Calculated properties

HSE06 predicts that HfO2 in the tetragonal P42/nmc phase with 3.12% tellurium substitution on the cation sublattice (stress-free, one quasi-random Hf31TeO64 cell) (remark: not checked against measurements; the tetragonal cell is distorted, and is tetragonal only on average) has a pseudocubic short-axis length of 5.078 angstrom, a median of the three pseudocubic lattice parameters of 5.101 angstrom and a longest pseudocubic lattice parameter of 5.211 angstrom.
r2SCAN gives an O atom (bonded to 1 In and 2 Ga; 2.72 Å from the defect) at an O vacancy holding two H (charge +2; as one H on metal and a hydroxyl; the missing O was bonded to 4 Ga; nearest metals Ga at 1.8 Å, Ga at 2.0 Å, Ga at 2.2 Å, Ga at 2.2 Å and Ga at 3.3 Å) in In-Ga-O in the amorphous phase (In:Ga at. ratio 1:2) (remark: such values missed their lab check; a learned potential made the glass) a NQCC C_Q for ¹⁷O of 4.88 MHz and an asymmetry parameter of the nuclear quadrupole interaction of 0.59.
HSE06 predicts that YPtAl (space group Pnma) (r2SCAN structure, axes b < a < c) has an a-axis ρ₀λ figure of merit in the constant-mean-free-path approximation of 17.6 ×10⁻¹⁶ Ω m², a product of bulk resistivity and electron mean free path for current along b, with constant mean free path of 17.2 ×10⁻¹⁶ Ω m², a resistivity–mean free path product for transport along c, constant-λ approximation of 26.4 ×10⁻¹⁶ Ω m² and a resistivity-mean free path product ρλ in the constant-λ approximation (from the orientationally averaged conductivity) of 19.6 ×10⁻¹⁶ Ω m².
PBEsol on HSE06 geometries predicts that the C_{Al}–N_{O} complex in corundum (Al2O3) (charge +1, spin 1/2, about C1 symmetry) (remark: this charge is never the stable one) has a total spin population on the Al atoms of 0.01 electrons, a total spin population on the C atoms of 0.01 electrons, a total spin population on the N atoms of 0.48 electrons and a total spin population on the O atoms of 0.49 electrons.
r²SCAN-D4//ωB97X-D3(BJ) predicts that the gas-phase reaction MoOF4 + Si(OCH3)(OSiH3)3 → MoO(CH3O)F3 + SiF(OSiH3)3 (second reactant: a molecular model of a methoxy group; surface modeled: silica) (remark: not checked against measurements) has a 298 K reaction enthalpy of -42.2 kJ mol⁻¹.
rev-vdW-DF2 with HSE06 band edges predicts that Fe_{i} in 4H-SiC (with the pure elements as reservoirs) (remark: a lower state may be missing; not checked against measurements) has a formation energy (EF = Eg/2) of 5.19 eV and an energetically most favorable charge state, Fermi level halfway between VBM and CBM of 0.00 e.
HSE06 on r²SCAN+rVV10 geometries predicts that the antipolar Pbca phase of HfO2 with Be substituted on 9.38% of the cation sites and 4.69% of the O sites vacant for charge compensation (stress-free, one quasi-random Hf29Be3O61 cell) (remark: not checked against measurements) has a computed energy gap (counting any defect levels) of 5.6 eV.
r²SCAN+rVV10 predicts that AlMe2Cl adsorbed on bare Si(100), with buckled dimers (p(2×2)) (coverage 0.85 per nm², intact) (remark: partly dissociated, with a bond stretched by over 18%; at best metastable, as a reacted form is lower in r2SCAN+rVV10) has a shortest adsorbate–surface Al–Si distance of 2.50 angstrom, a shortest adsorbate–surface Cl–Si distance of 2.20 angstrom, a maximum change in Al–Cl bond length upon adsorption of 0.399 angstrom and a maximum change in Al–C bond length upon adsorption of 0.012 angstrom.
RPBE//rev-vdW-DF2 predicts that the reaction (EtCp)* → cyclo[C(CHCH3)CHCHCHCH]* + H* on Ru/Si-terminated CsCl-type RuSi(110) has an intrinsic activation energy of the surface step, from the adsorbed reactant of 0.57 eV.
harmonic transition-state theory on RPBE//rev-vdW-DF2 predicts that the reaction HCOOH* → COOH* + H* on Mo(110) precovered with 2.7 CH2CHCH2 per nm² (1.12 nm² cell) (remark: any barrier to entering the layer is left out) has a base-10 logarithm of the reaction probability per incident gas molecule at 300 °C, if not blocked by the layer of -3.1.
rev-vdW-DF2 gives SiOCH(CH3)2(ads) on the mixed Si–Ti termination of C54-TiSi2(131) (unit cell edges a < b < c) (remark: this method missed its lab check) a formation energy relative to CH4(g), H2O(g), SiH4(g) and H2(g) of -0.22 eV.
non-spin-polarized r²SCAN+rVV10//rev-vdW-DF2 in VASP gives the reaction Nb(CO)2* → Nb(CO)* + CO* on NbSi2(10-12) (remark: the same calculation in rev-vdW-DF2 missed its lab check; these minima needn't be the lowest) an Ea,fwd (from the adjacent pre-TS minimum) of 0.608 eV and a transition-state energy relative to the local minimum just after it on the reaction path of 0.035 eV.
RPBE on r²SCAN+rVV10 geometries predicts that a zero-bias junction of FE Hf0.5Zr0.5O2(001) (Pca2_1) with Ti-terminated TiN(111) on both sides (8 cation planes thick, ordered alloy, rock-salt TiN strained to fit the film, abrupt single-domain model, polarization counted from cubic fluorite, with 1/2 O removed for each outermost cation at its top interface, at the bottom electrode) (remark: the same calculation in r2SCAN+rVV10 missed its lab check; includes any change in the interface's bonding) has a change in electron Schottky barrier height on polarization reversal (P away from minus toward the electrode) of 0.30 eV.
harmonic transition-state theory on r²SCAN+rVV10//rev-vdW-DF2 predicts that the reaction Ni(CH3CH(CH2)CH3)Cl* + H* → NiCl* + CH3CH(CH3)CH3* on Al/Ni-terminated NiAl(110) (remark: the same calculation in rev-vdW-DF2 missed its lab check on barriers) has a log10 k_fwd (s⁻¹ per site, unit coverages) at 200 °C of 7.8, a log10 k_fwd (s⁻¹ per site, unit coverages) at 300 °C of 8.7, a log10 k_fwd (s⁻¹ per site, unit coverages) at 400 °C of 9.4 and a log10(k_rev/s⁻¹) at 300 °C, per site at unit coverages of 8.6.
PBEsol on HSE06 geometries gives V_{Ti} in anatase (TiO2) (charge 0, spin 1, about C1 symmetry, nucleus: O with 1 O at 1.21 Å, part of the defect and with the most spin) (remark: the state is in doubt) an a_iso(¹⁷O) of -13.7 MHz, an anisotropic ¹⁷O hyperfine coupling constant b (A∥ = a + 2b) of 44.1 MHz, a ¹⁷O quadrupolar coupling constant CQ of -8.74 MHz and an integrated spin magnetization in the atom's Voronoi volume of 0.975 electrons.
r²SCAN+rVV10 gives the etch step (*O)3Si(OH) + HCl(g) → (*O)3SiCl + H2O(g) (HCl replacing OH) on amorphous SiO2 with 4.1 OH per nm² (at a site where one Si atom starts bonded to O at 1.59, O at 1.61, O at 1.64, O at 1.65 Å, 1.45 nm² cell) (remark: one patch of a glass that a learned potential made; one site of one small amorphous model; the surface is metastable, as it has a lower form) a length of the Si–Cl bond formed in the reaction, in the product geometry of 2.02 angstrom.